First-principles data

* HfSnS2Te2 (Cm), As_Te defect (site 3 of 3), 1 in 12: HSE (remark: doubtful: the average over energy may be far from the value at the Fermi level itself, and can even change the other way) electronic DOS in a window of about ±0.4 eV centered on the Fermi energy 0.208 states/eV per atom
* AuAg2 (P-62m): revTPSS electronic DOS in a window of about ±0.4 eV centered on the Fermi energy 0.276 states/eV per atom
* Hf2Nb2VC5 (R3m), W_V defect, 1 in 4: GGA-PBEsol electronic DOS in a window of about ±0.4 eV centered on the Fermi energy 0.312 states/eV per atom
* AgCd2GaO4 (I-42m): HSE electronic DOS in a window of about ±0.4 eV centered on the Fermi energy 0.011 states/eV per atom